Task: estimate the r2SCAN result for TlZnSO4Cl (P21/c, #14).
Answer: mean vibrational wavenumber of the Tl sublattice 39 cm⁻¹, mean vibrational wavenumber of the Zn sublattice 173 cm⁻¹, mean vibrational wavenumber of the S sublattice 674 cm⁻¹, mean vibrational wavenumber of the Cl sublattice 153 cm⁻¹ and mean vibrational wavenumber of the O sublattice 499 cm⁻¹

Q: What does r2SCAN give for ZnGaON (Pmc21)?
A: The mean vibrational wavenumber of the Zn sublattice is 182 cm⁻¹, the mean vibrational wavenumber of the Ga sublattice is 240 cm⁻¹, the mean vibrational wavenumber of the O sublattice is 447 cm⁻¹ and the mean vibrational wavenumber of the N sublattice is 591 cm⁻¹.

Q: What does r2SCAN give for GaY3S6 (Cmc21, #36)?
A: The mean vibrational wavenumber of the Y sublattice is 143 cm⁻¹, the mean vibrational wavenumber of the Ga sublattice is 183 cm⁻¹ and the mean vibrational wavenumber of the S sublattice is 241 cm⁻¹.

Q: What does r2SCAN+rVV10 give for CuC6H8O4·2H2O (P-1)?
A: The mean vibrational wavenumber of the Cu sublattice is 201 cm⁻¹, the mean vibrational wavenumber of the H sublattice is 1676 cm⁻¹, the mean vibrational wavenumber of the C sublattice is 872 cm⁻¹ and the mean vibrational wavenumber of the O sublattice is 486 cm⁻¹.

Task: estimate the r2SCAN result for MgSrSbF (P4/nmm, #129).
Answer: mean vibrational wavenumber of the Sr sublattice 109 cm⁻¹, mean vibrational wavenumber of the Mg sublattice 233 cm⁻¹, mean vibrational wavenumber of the Sb sublattice 106 cm⁻¹ and mean vibrational wavenumber of the F sublattice 219 cm⁻¹

Task: estimate the r2SCAN result for Sr2Cu(AsO4)2 (C2/m).
Answer: mean vibrational wavenumber of the Sr sublattice 125 cm⁻¹, mean vibrational wavenumber of the Cu sublattice 216 cm⁻¹, mean vibrational wavenumber of the As sublattice 329 cm⁻¹ and mean vibrational wavenumber of the O sublattice 444 cm⁻¹

Task: estimate the r2SCAN result for L12 Pt3Zn (Pm-3m).
Answer: mean vibrational wavenumber of the Pt sublattice 115 cm⁻¹ and mean vibrational wavenumber of the Zn sublattice 144 cm⁻¹

Q: What does r2SCAN give for La6Sb4O12Te3 (Fd-3m, #227)?
A: The mean vibrational wavenumber of the La sublattice is 125 cm⁻¹, the mean vibrational wavenumber of the Sb sublattice is 158 cm⁻¹, the mean vibrational wavenumber of the O sublattice is 375 cm⁻¹ and the mean vibrational wavenumber of the Te sublattice is 89 cm⁻¹.

Task: estimate the r2SCAN result for HoNaGeO4 (Pnma, #62).
Answer: mean vibrational wavenumber of the Na sublattice 203 cm⁻¹, mean vibrational wavenumber of the Ho sublattice 139 cm⁻¹, mean vibrational wavenumber of the Ge sublattice 300 cm⁻¹ and mean vibrational wavenumber of the O sublattice 445 cm⁻¹

Q: What does r2SCAN give for Sr2Mg2P3 (C2/m)?
A: The mean vibrational wavenumber of the Sr sublattice is 113 cm⁻¹, the mean vibrational wavenumber of the Mg sublattice is 249 cm⁻¹ and the mean vibrational wavenumber of the P sublattice is 232 cm⁻¹.

Task: estimate the r2SCAN+rVV10 result for Sb4Te3Se3 (Cm, #8).
Answer: mean vibrational wavenumber of the Sb sublattice 91 cm⁻¹, mean vibrational wavenumber of the Te sublattice 93 cm⁻¹ and mean vibrational wavenumber of the Se sublattice 109 cm⁻¹

Q: What does r2SCAN give for Pt2MgBa3O9 (P-3m1, #164)?
A: The mean vibrational wavenumber of the Ba sublattice is 110 cm⁻¹, the mean vibrational wavenumber of the Mg sublattice is 273 cm⁻¹, the mean vibrational wavenumber of the Pt sublattice is 191 cm⁻¹ and the mean vibrational wavenumber of the O sublattice is 359 cm⁻¹.

Q: What does r2SCAN give for TaAlMg2N4 (Pmn21, #31)?
A: The mean vibrational wavenumber of the Mg sublattice is 329 cm⁻¹, the mean vibrational wavenumber of the Al sublattice is 408 cm⁻¹, the mean vibrational wavenumber of the Ta sublattice is 188 cm⁻¹ and the mean vibrational wavenumber of the N sublattice is 569 cm⁻¹.

Task: estimate the r2SCAN result for strontium metatantalate (C2/m, #12).
Answer: mean vibrational wavenumber of the Sr sublattice 133 cm⁻¹, mean vibrational wavenumber of the Ta sublattice 186 cm⁻¹ and mean vibrational wavenumber of the O sublattice 455 cm⁻¹

Q: What does r2SCAN+U give for Ti4Ca4O11 (P1, #1)?
A: The first moment of the normalized phonon density of states is 335 cm⁻¹, the Debye temperature from the mean lattice vibrational frequency is 642 K, the maximum phonon gap width Δω_max is 10 cm⁻¹, the zero-point vibrational energy (ZPVE) is 62.3 meV/atom and the specific isochoric heat capacity c_v at T = 298 K is 0.711 J/g·K.

Task: estimate the r2SCAN result for BiLaCaSrO6 (Pc, #7).
Answer: mean vibrational wavenumber of the Sr sublattice 130 cm⁻¹, mean vibrational wavenumber of the Ca sublattice 250 cm⁻¹, mean vibrational wavenumber of the La sublattice 125 cm⁻¹, mean vibrational wavenumber of the Bi sublattice 163 cm⁻¹ and mean vibrational wavenumber of the O sublattice 365 cm⁻¹

Task: estimate the r2SCAN result for lanthanum phosphinate (P-1, #2).
Answer: mean vibrational wavenumber of the La sublattice 134 cm⁻¹, mean vibrational wavenumber of the H sublattice 1404 cm⁻¹, mean vibrational wavenumber of the P sublattice 491 cm⁻¹ and mean vibrational wavenumber of the O sublattice 451 cm⁻¹

Q: What does r2SCAN+rVV10 give for Bi2Sr3Ba3N2 (P63/mmc, #194)?
A: The mean vibrational wavenumber of the Ba sublattice is 86 cm⁻¹, the mean vibrational wavenumber of the Sr sublattice is 101 cm⁻¹, the mean vibrational wavenumber of the Bi sublattice is 60 cm⁻¹ and the mean vibrational wavenumber of the N sublattice is 313 cm⁻¹.

Q: What does r2SCAN give for BeCu2SiSe4 (I-42m, #121)?
A: The mean vibrational wavenumber of the Cu sublattice is 129 cm⁻¹, the mean vibrational wavenumber of the Be sublattice is 414 cm⁻¹, the mean vibrational wavenumber of the Si sublattice is 344 cm⁻¹ and the mean vibrational wavenumber of the Se sublattice is 166 cm⁻¹.

Task: estimate the r2SCAN result for AgCuF6 (R-3).
Answer: mean vibrational wavenumber of the Ag sublattice 201 cm⁻¹, mean vibrational wavenumber of the Cu sublattice 281 cm⁻¹ and mean vibrational wavenumber of the F sublattice 294 cm⁻¹

Task: estimate the r2SCAN+rVV10 result for FeCH3PO3·H2O (P21, #4).
Answer: mean vibrational wavenumber of the Fe sublattice 198 cm⁻¹, mean vibrational wavenumber of the H sublattice 1621 cm⁻¹, mean vibrational wavenumber of the C sublattice 700 cm⁻¹, mean vibrational wavenumber of the P sublattice 603 cm⁻¹ and mean vibrational wavenumber of the O sublattice 465 cm⁻¹

Task: estimate the r2SCAN+rVV10 result for MnTb7I12 (R-3, #148).
Answer: mean vibrational wavenumber of the Tb sublattice 99 cm⁻¹, mean vibrational wavenumber of the Mn sublattice 201 cm⁻¹ and mean vibrational wavenumber of the I sublattice 79 cm⁻¹

Q: What does r2SCAN+rVV10 give for Pd3P2Se6S2 (P-3m1)?
A: The mean vibrational wavenumber of the Pd sublattice is 150 cm⁻¹, the mean vibrational wavenumber of the P sublattice is 385 cm⁻¹, the mean vibrational wavenumber of the Se sublattice is 162 cm⁻¹ and the mean vibrational wavenumber of the S sublattice is 210 cm⁻¹.

Q: What does r2SCAN+rVV10 give for Ag3CuI4 (I-42m)?
A: The mean vibrational wavenumber of the Ag sublattice is 69 cm⁻¹, the mean vibrational wavenumber of the Cu sublattice is 103 cm⁻¹ and the mean vibrational wavenumber of the I sublattice is 90 cm⁻¹.

Task: estimate the r2SCAN result for germanous oxide (P212121, #19).
Answer: mean vibrational wavenumber of the Ge sublattice 183 cm⁻¹ and mean vibrational wavenumber of the O sublattice 396 cm⁻¹

Q: What does r2SCAN+U give for AgNiF3 (Pnma)?
A: The mean vibrational wavenumber of the Ag sublattice is 84 cm⁻¹, the mean vibrational wavenumber of the Ni sublattice is 233 cm⁻¹ and the mean vibrational wavenumber of the F sublattice is 269 cm⁻¹.

Q: What does r2SCAN+U give for YBiNi2O6 (R3)?
A: The mean vibrational wavenumber of the Y sublattice is 179 cm⁻¹, the mean vibrational wavenumber of the Bi sublattice is 156 cm⁻¹, the mean vibrational wavenumber of the Ni sublattice is 220 cm⁻¹ and the mean vibrational wavenumber of the O sublattice is 417 cm⁻¹.

Task: estimate the r2SCAN result for NiRh2S4 (Fd-3m).
Answer: mean vibrational wavenumber of the Ni sublattice 189 cm⁻¹, mean vibrational wavenumber of the Rh sublattice 163 cm⁻¹ and mean vibrational wavenumber of the S sublattice 289 cm⁻¹

Task: estimate the r2SCAN result for TiEuO3Cl (C2/m, #12).
Answer: mean vibrational wavenumber of the Eu sublattice 126 cm⁻¹, mean vibrational wavenumber of the Ti sublattice 297 cm⁻¹, mean vibrational wavenumber of the O sublattice 422 cm⁻¹ and mean vibrational wavenumber of the Cl sublattice 163 cm⁻¹

Q: What does r2SCAN+U+rVV10 give for CoN2H6Cl2 (C2/m, #12)?
A: The mean vibrational wavenumber of the Co sublattice is 161 cm⁻¹, the mean vibrational wavenumber of the N sublattice is 567 cm⁻¹, the mean vibrational wavenumber of the H sublattice is 1703 cm⁻¹ and the mean vibrational wavenumber of the Cl sublattice is 155 cm⁻¹.

Task: estimate the r2SCAN+rVV10 result for La2Se3 (P21/m).
Answer: mean vibrational wavenumber of the La sublattice 108 cm⁻¹ and mean vibrational wavenumber of the Se sublattice 128 cm⁻¹

Task: estimate the r2SCAN result for Mo2Sr3N6 (Imm2, #44).
Answer: mean vibrational wavenumber of the Sr sublattice 135 cm⁻¹, mean vibrational wavenumber of the Mo sublattice 268 cm⁻¹ and mean vibrational wavenumber of the N sublattice 471 cm⁻¹